1. TaSnS₂Se₂ (P3m1): rev-vdW-DF2 (remark: doubtful: it includes the strain energy of another functional's geometry) E_form -0.5 eV per atom